Relaxed structures from a DFT study of an In vacancy near the interface of Al2O3 on In0.5Ga0.5As(110)

They can include metastable forms and reference structures, such as a clean host or a free molecule. Learned potentials proposed many of the starting structures, and made any amorphous part.

A periodic cell (Al60As54Ga30H4In23O90, charge -1, net moment 2 μB), relaxed in r2SCAN:
261
Lattice="11.849 0 0 0 12.4576 0 0.4713 -0.3127 30.4117" pbc="T T T"
As 1.599 8.277 0.173
As 7.332 8.287 0.189
As 1.578 0.034 0.332
As 7.767 4.173 0.438
Ga 3.155 6.303 0.448
Ga 8.855 6.463 0.713
Ga 8.906 10.048 0.746
Ga 9.08 1.968 0.79
Ga 2.677 10.351 0.836
As 7.729 12.322 0.806
Ga 2.769 2.117 0.866
H 8.532 12.314 2.091
In 0.249 8.161 2.437
In 0.073 0.061 2.518
In 6.078 4.205 2.498
As 10.427 6.104 2.548
In 6.016 8.237 2.464
As 4.428 2.152 2.649
As 10.617 2.372 2.613
As 4.391 6.197 2.591
As 4.375 10.301 2.597
As 10.448 10.27 2.634
In 5.83 -0.022 2.684
As 1.537 4.134 4.275
Ga 9.06 2.061 4.537
As 1.712 -0.008 4.601
As 7.611 -0.012 4.642
As 7.637 4.116 4.613
Ga 9.021 6.183 4.602
As 1.733 8.219 4.606
As 7.62 8.265 4.564
Ga 8.978 10.339 4.637
Ga 2.971 2.177 4.702
Ga 3.024 6.06 4.656
Ga 3.025 10.333 4.67
In 0.186 4.115 6.509
In 11.934 8.256 6.64
In 6.039 -0.015 6.74
In 11.951 -0.008 6.664
As 4.422 2.051 6.732
As 10.364 2.071 6.674
In 6.044 4.112 6.701
As 4.434 6.175 6.698
As 10.366 6.163 6.691
In 6.034 8.245 6.661
As 4.452 10.348 6.691
As 10.359 10.357 6.69
As 1.674 4.116 8.717
Ga 3.058 6.178 8.743
As 1.693 8.265 8.73
As 7.649 8.258 8.746
Ga 3.067 10.34 8.738
As 1.703 -0.034 8.757
As 7.644 -0.024 8.813
Ga 9.025 2.046 8.76
Ga 3.059 2.058 8.8
As 7.645 4.108 8.791
Ga 9.018 6.181 8.77
Ga 8.999 10.348 8.75
In 11.97 -0.037 10.845
In 11.978 4.102 10.84
As 4.446 6.176 10.796
In 6.05 8.243 10.824
In 11.971 8.271 10.831
As 4.473 10.335 10.771
As 10.352 10.345 10.822
In 6.034 -0.018 10.886
As 4.425 2.041 10.892
As 10.361 2.04 10.867
In 6.047 4.103 10.872
As 10.374 6.182 10.869
Ga 3.16 10.331 12.84
Ga 8.915 10.362 12.835
As 1.755 -0.078 12.916
Ga 8.985 2.041 12.945
As 1.756 4.101 12.928
Ga 3.108 6.18 12.853
Ga 9 6.181 12.942
As 7.612 8.238 12.938
As 1.754 8.268 12.89
As 7.586 -0.001 12.999
Ga 3.11 2.015 13.001
As 7.605 4.119 12.998
In 11.856 -0.105 14.861
In 11.953 8.335 14.933
As 10.264 10.298 14.852
As 4.576 10.4 14.861
As 10.454 2.057 14.963
In 12.047 4.109 15.027
As 4.376 6.17 14.971
As 10.435 6.181 14.992
In 6.005 8.221 15.029
In 6.002 4.09 15.109
As 4.449 2.002 15.152
In 6.24 0.001 15.299
Ga 2.618 6.459 16.688
Ga 3.034 10.33 16.735
As 1.603 -0.084 16.932
Ga 8.927 10.275 16.924
Ga 2.801 2.033 17.021
As 7.916 3.855 16.982
Ga 9.026 6.038 17.008
As 1.395 8.498 17.144
As 7.574 8.071 17.168
Ga 9.577 1.81 17.282
As 1.498 4.263 17.322
As 7.819 -0.004 17.44
H 4.003 10.46 17.98
H 7.163 3.989 18.29
O 3.585 6.624 18.334
O 10.331 9.976 18.289
O 10.808 2.803 18.464
O 3.4 1.436 18.91
O 9.978 5.531 18.871
O 10.46 0.465 19.069
O 4.979 4.046 19.149
Al 11.339 4.418 19.102
Al 10.983 11.328 19.213
Al 2.101 0.131 19.299
Al 3.786 5.265 19.408
Al 3.861 7.829 19.586
Al 7.041 8.423 19.618
O 5.16 9.01 19.578
Al 9.742 9.083 19.726
O 8.048 9.854 19.685
O 0.791 11.164 19.74
O 8.765 7.641 19.892
Al 11.161 1.803 19.978
Al 4.019 2.663 20.009
O 6.268 11.546 20.072
O 2.775 4.065 20.247
O 1.104 1.348 20.289
Al 9.007 6.006 20.272
Al 4.854 10.596 20.332
O 3.197 11.262 20.257
O 5.935 2.278 20.427
Al 6.242 3.995 20.405
O 0.713 5.682 20.429
O 2.298 8.347 20.36
O 7.35 5.366 20.548
O 4.52 6.48 20.53
Al 1.884 10.09 20.547
O 11.292 8.524 20.665
Al 6.313 0.653 20.772
O 10.94 3.588 20.754
O 10.068 10.719 20.77
Al 8.102 11.178 20.769
Al 0.789 7.374 20.912
O 8.044 0.504 21.123
O 6.691 7.928 21.392
Al 1.66 4.591 21.516
Al 5.935 6.301 21.615
O 10.668 1.179 21.715
O 3.541 2.124 21.693
Al 1.848 1.767 21.825
O 5.444 4.481 21.927
O 9.833 5.904 21.896
Al 11.177 9.93 21.98
O 5.233 0.387 22.084
O 4.97 10.162 22.106
O 1.186 9.945 22.164
Al 9.007 1.386 22.251
Al 10.223 4.17 22.277
O 7.756 10.461 22.397
O 8.743 3.121 22.626
O 1.132 3.185 22.552
Al 6.45 9.235 22.551
O 2.625 5.423 22.732
O 0.57 7.059 22.724
O 1.409 0.471 22.979
Al 4.816 1.946 23.015
Al 10.632 7.125 23.028
Al 11.461 0.403 23.088
O 5.197 6.577 23.183
O 10.414 8.855 23.179
Al 4.749 11.579 23.246
O 11.027 11.218 23.304
Al 4.325 5.008 23.356
O 8.936 0.412 23.729
Al 1.96 9.643 23.731
O 11.129 4.353 23.774
O 2.89 8.162 23.831
O 6.446 1.937 23.9
Al 1.962 6.6 23.935
Al 7.952 11.359 23.957
Al 7.584 3.276 24.128
O 4.27 3.394 24.06
O 4.087 0.702 24.17
O 6.13 8.722 24.185
O 3.203 10.87 24.153
O 6.253 11.658 24.19
O 11.178 1.533 24.407
Al 0.472 2.97 24.371
Al 4.524 7.636 24.413
Al 2.342 0.532 24.508
Al 10.707 10.01 24.602
O 6.911 4.734 24.659
O 10.137 6.696 24.65
O 3.597 6.014 24.92
O 0.686 9.649 24.917
O 2.066 2.206 24.969
O 8.851 10.237 24.957
Al 5.986 0.622 25.298
Al 9.489 1.254 25.256
Al 11.245 5.307 25.314
O 8.809 2.898 25.365
O 0.906 6.389 25.412
Al 3.681 2.778 25.599
O 12.123 3.827 25.931
Al 6.55 8.502 25.906
O 7.714 0.438 25.974
Al 3.325 11.016 26
O 2.04 -0.228 26.061
O 7.52 7.003 26.07
O 4.817 8.166 26.133
Al 9.27 7.019 26.173
O 5.011 1.79 26.346
Al 6.845 5.303 26.291
O 4.941 11.467 26.307
O 10.765 10.317 26.365
O 2.987 3.984 26.739
Al 3.773 5.599 26.652
O 10.169 5.62 26.781
O 2.519 9.689 26.83
Al 0.645 9.938 26.779
Al 8.981 10.091 26.792
O 10.063 1.403 26.907
O 7.132 9.812 26.927
O 5.368 5.434 27.083
Al 8.979 3.045 27.174
Al 1.172 6.823 27.163
O 9.445 8.364 27.292
Al 1.349 3.669 27.397
O 2.894 6.951 27.444
O 7.727 4.308 27.488
Al 3.736 8.551 27.533
O 12.133 8.277 27.592
Al 7.93 0.336 27.747
Al 5.761 10.732 27.702
O 0.928 1.932 27.84
Al 1.748 0.288 27.87
O 0.704 5.305 27.984
O 0.496 11.415 27.979
O 9.074 11.451 27.988
Al 4.958 1.202 28.094
O 3.403 0.511 28.237
O 6.284 -0.126 28.309
Al 11.071 1.829 28.272
O 8.014 1.992 28.276
O 10.4 3.491 28.343
Al 10.821 5.207 28.381
O 4.737 9.582 28.48
Al 10.651 8.247 28.643
Al 10.721 11.467 28.816
Al 6.934 3.326 28.864
O 5.405 2.58 29.023
O 10.473 6.608 29.368
O 10.703 0.674 29.517
O 10.568 9.8 29.511
H 4.737 6.12 29.75
As 2.452 3.842 30.179

A periodic cell (Al60As54Ga30H4In23O90, charge -2, net moment 1 μB), relaxed in r2SCAN:
261
Lattice="11.849 0 0 0 12.4576 0 0.4713 -0.3127 30.4117" pbc="T T T"
As 7.334 8.467 0.116
As 1.562 8.375 0.194
As 7.529 4.4 0.391
As 1.73 0.249 0.647
As 1.471 4.377 0.607
Ga 3.035 6.338 0.555
Ga 8.98 10.188 0.617
Ga 8.857 6.647 0.712
As 7.923 0.149 0.762
Ga 2.689 10.392 0.865
Ga 2.821 2.451 1.081
Ga 8.798 2.478 1.177
H 8.734 0.025 2.029
As 10.46 6.047 2.443
In 0.12 8.215 2.416
In 6.063 8.39 2.431
In 5.949 0.085 2.571
In 11.766 0.256 2.602
In 6.012 4.375 2.591
As 4.391 6.392 2.624
As 4.414 10.442 2.583
As 10.452 10.4 2.577
As 10.592 2.613 2.749
As 4.517 2.237 2.76
As 1.587 4.226 4.268
Ga 9.068 6.334 4.482
As 7.632 8.379 4.55
As 1.683 0.104 4.598
As 7.607 0.083 4.631
Ga 9.006 2.173 4.608
As 7.647 4.269 4.634
As 1.688 8.338 4.556
Ga 3 10.448 4.641
Ga 8.979 10.454 4.593
Ga 2.989 2.258 4.744
Ga 3.014 6.215 4.655
In 0.16 4.215 6.476
As 10.36 6.267 6.631
In 6.024 8.348 6.626
In 11.935 8.353 6.62
In 6.022 0.06 6.713
In 11.946 0.074 6.674
As 10.36 2.157 6.696
In 6.026 4.224 6.689
As 4.414 6.282 6.702
As 4.423 10.434 6.671
As 10.351 10.446 6.667
As 4.428 2.14 6.763
As 1.663 4.194 8.69
Ga 3.04 6.262 8.741
Ga 9.018 6.26 8.719
As 1.677 8.346 8.722
As 7.639 8.334 8.717
Ga 3.054 10.415 8.723
Ga 8.989 10.425 8.728
As 1.695 0.042 8.763
As 7.631 0.048 8.788
Ga 3.048 2.135 8.807
Ga 9.008 2.123 8.757
As 7.636 4.19 8.77
In 11.953 0.018 10.841
As 10.351 2.1 10.847
In 6.035 4.167 10.844
In 11.967 4.165 10.813
As 4.433 6.238 10.788
As 10.359 6.242 10.834
In 6.046 8.3 10.8
In 11.952 8.333 10.816
As 4.465 10.39 10.75
As 10.332 10.403 10.814
In 6.024 0.036 10.862
As 4.419 2.099 10.888
Ga 3.096 6.231 12.847
Ga 3.153 10.374 12.821
Ga 8.901 10.401 12.837
As 1.743 -0.039 12.905
Ga 8.964 2.08 12.904
As 1.748 4.145 12.9
Ga 8.987 6.223 12.91
As 1.742 8.315 12.868
As 7.595 8.275 12.924
As 7.569 0.037 12.979
Ga 3.099 2.053 12.992
As 7.589 4.163 12.964
As 4.568 10.42 14.839
In 11.848 -0.09 14.857
As 10.443 2.075 14.891
In 11.956 8.359 14.92
As 10.257 10.316 14.857
In 12.025 4.132 14.986
As 4.345 6.206 14.974
As 10.425 6.213 14.954
In 6.003 8.248 15.033
As 4.436 2.021 15.137
In 5.963 4.127 15.058
In 6.235 0.016 15.289
Ga 2.585 6.457 16.713
Ga 3.032 10.316 16.716
As 1.604 -0.106 16.913
As 7.879 3.908 16.897
Ga 2.795 2.008 17.013
Ga 9.014 6.079 16.972
Ga 8.953 10.282 16.957
Ga 9.464 1.841 17.147
As 1.378 8.504 17.141
As 7.574 8.115 17.169
As 1.46 4.234 17.29
As 7.809 -0.001 17.433
H 4.008 10.435 17.956
H 7.132 4.01 18.203
O 3.576 6.613 18.338
O 10.329 9.929 18.346
O 10.673 2.703 18.389
O 9.976 5.489 18.796
O 3.412 1.427 18.867
Al 11.266 4.293 18.932
O 10.479 0.369 19.077
O 5.047 4.058 19.129
Al 2.116 0.099 19.278
Al 11.025 11.264 19.268
Al 3.851 5.267 19.415
O 5.216 8.972 19.524
Al 3.878 7.833 19.579
Al 7.065 8.409 19.652
O 8.771 7.588 19.806
Al 9.754 9.038 19.788
O 8.082 9.822 19.848
O 0.848 11.13 19.761
Al 11.123 1.74 19.943
Al 4.086 2.642 19.96
O 6.308 11.538 20.015
O 1.103 1.342 20.212
O 2.837 4.043 20.195
Al 9.047 5.97 20.236
O 3.259 11.254 20.249
O 5.962 2.236 20.339
Al 4.922 10.564 20.277
Al 6.284 3.958 20.418
O 2.348 8.392 20.378
O 7.405 5.318 20.539
O 0.87 5.773 20.471
O 4.569 6.498 20.515
O 11.038 3.582 20.629
Al 1.946 10.123 20.648
Al 6.344 0.619 20.762
O 11.248 8.456 20.758
O 10.121 10.698 20.84
Al 8.193 11.158 20.923
Al 0.852 7.424 20.985
O 8.064 0.479 21.14
O 6.773 7.899 21.433
Al 1.75 4.617 21.465
Al 5.962 6.293 21.622
O 10.584 1.189 21.686
Al 1.915 1.765 21.72
O 3.619 2.111 21.654
O 9.923 5.906 21.831
O 5.461 4.489 21.899
O 5.218 0.305 22.034
O 5.08 10.046 22.014
Al 11.168 9.889 22.069
Al 10.38 4.179 22.176
O 1.142 9.848 22.197
Al 8.897 1.432 22.314
O 1.216 3.184 22.446
O 8.92 3.21 22.601
Al 6.562 9.231 22.607
O 7.807 10.532 22.566
O 2.679 5.393 22.749
O 1.426 0.463 22.804
O 0.61 7.084 22.786
Al 11.508 0.389 22.954
Al 4.941 1.895 22.964
Al 10.666 7.131 23.013
Al 4.728 11.452 23.087
O 5.206 6.547 23.182
O 6.699 2.071 23.275
O 10.383 8.849 23.279
Al 4.378 4.952 23.373
O 11.071 11.232 23.366
O 3.1 11.028 23.642
O 11.282 4.353 23.671
O 8.941 0.479 23.845
Al 1.972 9.684 23.794
Al 1.999 6.581 23.944
O 2.908 8.177 23.921
Al 7.651 3.338 23.987
O 4.39 3.319 24.077
O 11.302 1.574 24.249
Al 0.638 2.938 24.222
O 6.194 8.629 24.216
O 6.078 11.442 24.216
Al 2.432 0.244 24.327
O 4.225 0.726 24.251
Al 7.848 11.508 24.25
Al 4.547 7.598 24.421
O 10.137 6.581 24.598
O 6.892 4.696 24.661
Al 10.722 10.064 24.689
O 2.107 2.032 24.836
O 3.633 5.951 24.919
O 0.628 9.522 24.951
Al 9.779 1.444 25.097
O 8.92 10.322 25.073
Al 11.275 5.222 25.241
O 8.794 2.888 25.326
O 0.943 6.264 25.412
Al 5.539 0.116 25.523
Al 3.683 2.551 25.504
O 12.12 3.694 25.827
O 1.882 11.944 25.761
Al 6.569 8.356 25.923
O 7.329 0.097 25.966
O 7.545 6.875 26.121
Al 9.297 6.901 26.124
O 4.867 8.002 26.167
Al 6.825 5.195 26.311
O 4.849 1.552 26.488
O 4.701 11.261 26.459
Al 3.789 5.461 26.622
O 10.852 10.406 26.591
O 3.007 3.834 26.662
O 10.225 5.524 26.745
O 10.065 1.374 26.803
Al 0.774 9.783 26.765
Al 8.916 10.016 26.841
O 2.567 9.562 26.879
Al 2.981 11.321 26.926
O 7.093 9.684 26.956
O 5.359 5.277 27.137
Al 8.891 2.915 27.155
Al 1.355 3.566 27.212
Al 1.19 6.665 27.16
O 9.489 8.302 27.175
O 2.904 6.799 27.444
O 7.661 4.161 27.497
O 12.147 8.122 27.542
Al 3.744 8.405 27.512
Al 7.733 0.172 27.698
Al 5.706 10.525 27.766
O 1.01 2.024 28.018
O 0.734 5.114 27.974
O 8.995 11.415 27.957
Al 11.108 1.799 28.148
O 0.875 11.105 28.069
O 3.165 0.149 28.192
Al 4.773 0.992 28.211
O 7.903 1.832 28.208
O 10.305 3.382 28.333
Al 10.854 11.224 28.343
Al 10.826 5.08 28.365
O 6.13 12.149 28.403
Al 10.666 8.145 28.566
O 4.697 9.396 28.561
Al 1.387 0.253 28.793
Al 6.805 3.162 28.841
O 11.274 0.351 29.071
O 5.289 2.365 29.111
O 10.465 6.523 29.3
O 10.564 9.728 29.355
H 4.543 5.956 29.79

A periodic cell (Al60As54Ga30H4In23O90, charge -1, net moment 2 μB), relaxed in r2SCAN:
261
Lattice="11.849 0 0 0 12.4576 0 0.4713 -0.3127 30.4117" pbc="T T T"
As 7.342 8.466 0.133
As 1.587 8.386 0.178
As 7.509 4.386 0.38
As 1.736 0.265 0.631
Ga 3.04 6.333 0.566
Ga 8.822 6.583 0.624
Ga 8.999 10.183 0.602
As 1.447 4.415 0.744
As 7.94 0.142 0.769
Ga 2.715 10.409 0.842
Ga 2.821 2.468 1.061
Ga 8.795 2.472 1.154
H 8.743 0.03 2.042
In 0.213 8.278 2.416
In 6.07 8.402 2.436
As 10.375 6.215 2.491
In 5.96 0.104 2.568
In 11.807 0.288 2.6
In 6.01 4.396 2.594
As 4.397 6.416 2.632
As 10.457 10.425 2.575
As 4.427 10.463 2.576
As 4.523 2.256 2.743
As 10.568 2.653 2.739
As 1.589 4.265 4.264
As 7.641 8.398 4.548
As 1.69 0.133 4.608
As 7.613 0.093 4.63
Ga 9.014 2.181 4.621
As 7.627 4.26 4.647
Ga 9.025 6.308 4.589
As 1.708 8.36 4.583
Ga 3.016 10.472 4.635
Ga 9 10.467 4.607
Ga 3 2.283 4.729
Ga 3.035 6.232 4.668
In 0.176 4.223 6.49
In 6.035 8.364 6.641
In 11.938 8.375 6.639
In 0.105 0.092 6.69
In 6.028 0.08 6.72
As 10.366 2.174 6.701
In 6.02 4.235 6.72
As 4.421 6.302 6.712
As 10.372 6.279 6.667
As 4.431 10.455 6.663
As 10.358 10.466 6.675
As 4.422 2.156 6.755
As 1.669 4.204 8.697
As 7.642 8.347 8.727
As 1.682 8.357 8.728
Ga 3.061 10.424 8.728
Ga 8.99 10.439 8.74
As 1.701 0.05 8.769
As 7.631 0.063 8.792
Ga 3.052 2.143 8.815
Ga 9.012 2.133 8.769
As 7.638 4.2 8.783
Ga 3.044 6.273 8.755
Ga 9.015 6.269 8.754
As 4.469 10.4 10.749
As 10.355 2.107 10.85
In 11.969 4.172 10.825
As 4.436 6.247 10.793
As 10.366 6.252 10.847
In 6.045 8.309 10.814
In 11.956 8.344 10.829
As 10.334 10.413 10.816
In 6.025 0.045 10.874
In 11.958 0.025 10.852
As 4.42 2.108 10.889
In 6.035 4.174 10.861
Ga 3.153 10.38 12.823
Ga 8.902 10.406 12.842
As 1.744 -0.033 12.909
Ga 8.966 2.084 12.913
As 1.749 4.149 12.904
Ga 3.095 6.235 12.854
Ga 8.989 6.228 12.924
As 1.745 8.321 12.873
As 7.599 8.281 12.926
As 7.573 0.042 12.981
Ga 3.099 2.058 12.998
As 7.593 4.167 12.97
As 4.573 10.423 14.832
In 11.846 -0.087 14.863
As 10.441 2.076 14.897
In 11.955 8.363 14.927
As 10.258 10.32 14.857
In 12.023 4.132 14.992
As 4.349 6.207 14.974
As 10.429 6.215 14.959
In 6.002 8.25 15.036
As 4.437 2.026 15.135
In 5.967 4.129 15.066
In 6.233 0.02 15.292
Ga 2.585 6.458 16.712
Ga 3.039 10.321 16.712
As 1.61 -0.104 16.906
As 7.882 3.903 16.899
Ga 2.794 2.012 17.014
Ga 9.014 6.074 16.976
Ga 8.947 10.28 16.956
As 1.386 8.51 17.14
Ga 9.471 1.832 17.162
As 7.574 8.111 17.164
As 1.463 4.237 17.289
As 7.804 -0.005 17.434
H 4.023 10.45 17.946
H 7.124 4.018 18.197
O 3.576 6.611 18.335
O 10.325 9.93 18.339
O 10.684 2.709 18.386
O 9.975 5.49 18.792
O 3.409 1.427 18.863
Al 11.273 4.302 18.939
O 10.474 0.375 19.065
O 5.046 4.054 19.126
Al 2.113 0.097 19.274
Al 11.015 11.267 19.264
Al 3.852 5.265 19.412
O 5.21 8.97 19.519
Al 3.875 7.83 19.578
Al 7.061 8.405 19.645
O 8.767 7.586 19.798
Al 9.749 9.038 19.782
O 8.077 9.818 19.837
O 0.841 11.131 19.753
Al 11.125 1.741 19.937
Al 4.082 2.64 19.957
O 6.309 11.534 20.032
O 1.102 1.34 20.209
O 2.833 4.043 20.19
Al 9.041 5.969 20.231
O 3.254 11.249 20.241
O 5.955 2.232 20.342
Al 4.917 10.56 20.274
Al 6.281 3.954 20.418
O 2.34 8.386 20.372
O 7.401 5.313 20.535
O 0.853 5.763 20.462
O 4.566 6.495 20.513
O 11.032 3.579 20.63
Al 1.938 10.119 20.637
Al 6.335 0.62 20.776
O 11.242 8.454 20.753
O 10.114 10.698 20.833
Al 8.172 11.157 20.91
Al 0.844 7.416 20.974
O 8.059 0.479 21.139
O 6.77 7.895 21.425
Al 1.744 4.613 21.46
Al 5.96 6.289 21.617
O 10.589 1.182 21.68
Al 1.911 1.762 21.718
O 3.612 2.113 21.652
O 9.915 5.904 21.827
O 5.459 4.487 21.898
O 5.199 0.301 22.038
O 5.07 10.039 22.012
Al 11.163 9.889 22.06
Al 10.369 4.177 22.172
O 1.138 9.851 22.19
Al 8.907 1.424 22.305
O 1.213 3.181 22.445
O 8.912 3.201 22.598
Al 6.556 9.225 22.598
O 7.798 10.529 22.559
O 2.673 5.394 22.741
O 1.425 0.462 22.807
O 0.605 7.08 22.778
Al 11.508 0.385 22.952
Al 4.927 1.896 22.965
Al 10.661 7.131 23.002
Al 4.721 11.442 23.086
O 5.204 6.546 23.178
O 6.681 2.064 23.283
O 10.379 8.849 23.273
Al 4.372 4.951 23.365
O 11.067 11.23 23.363
O 11.274 4.349 23.666
O 3.095 11.028 23.654
O 8.934 0.474 23.838
Al 1.966 9.682 23.786
Al 1.994 6.58 23.934
O 2.903 8.176 23.918
Al 7.641 3.331 23.982
O 4.379 3.322 24.074
O 11.294 1.57 24.246
Al 0.629 2.935 24.216
O 6.189 8.631 24.21
O 6.073 11.446 24.213
Al 7.844 11.5 24.234
Al 2.424 0.244 24.333
O 4.213 0.738 24.265
Al 4.543 7.597 24.413
O 10.135 6.583 24.59
O 6.889 4.693 24.657
Al 10.718 10.059 24.68
O 2.093 2.031 24.846
O 3.63 5.951 24.916
O 0.625 9.521 24.949
Al 9.769 1.438 25.09
O 8.916 10.318 25.07
Al 11.27 5.223 25.229
O 8.785 2.882 25.322
O 0.94 6.26 25.406
Al 5.541 0.121 25.518
Al 3.681 2.541 25.497
O 12.107 3.693 25.824
O 1.872 11.945 25.771
Al 6.567 8.357 25.914
O 7.328 0.094 25.967
O 7.54 6.874 26.116
Al 9.292 6.901 26.111
O 4.866 8.001 26.162
Al 6.819 5.196 26.303
O 4.855 1.554 26.495
O 4.704 11.262 26.457
Al 3.79 5.456 26.616
O 10.846 10.398 26.593
O 3.009 3.83 26.659
O 10.223 5.528 26.738
O 10.053 1.367 26.8
Al 0.772 9.781 26.76
Al 8.912 10.014 26.836
O 2.564 9.56 26.879
Al 2.986 11.317 26.918
O 7.09 9.679 26.957
Al 8.882 2.908 27.147
O 5.359 5.271 27.144
Al 1.193 6.657 27.15
Al 1.355 3.559 27.193
O 9.483 8.296 27.175
O 2.905 6.795 27.445
O 7.656 4.16 27.492
O 12.148 8.112 27.545
Al 3.745 8.403 27.501
Al 7.729 0.168 27.695
Al 5.704 10.523 27.762
O 1.007 2.025 28.017
O 0.738 5.106 27.974
O 8.99 11.408 27.964
Al 11.104 1.796 28.136
O 0.867 11.095 28.075
O 3.162 0.141 28.192
Al 4.771 0.985 28.209
O 7.89 1.831 28.207
O 10.296 3.377 28.331
Al 10.829 5.069 28.343
Al 10.85 11.219 28.336
O 6.129 12.144 28.41
Al 10.662 8.136 28.553
O 4.692 9.394 28.562
Al 1.381 0.251 28.772
Al 6.782 3.162 28.81
O 11.271 0.35 29.064
O 5.275 2.361 29.122
O 10.453 6.505 29.3
O 10.565 9.716 29.357
H 4.535 5.92 29.796
